Calculations on Cu on Ga's site in GaAl3P4 (space group P-43m) (an ordered alloy) with r2SCAN with HSE06 band edges (remark: such peaks were too low in GaN; this method missed its lab check on levels) yield a luminescence peak if a centre of charge -2 captures a hole radiatively of 1.14 eV.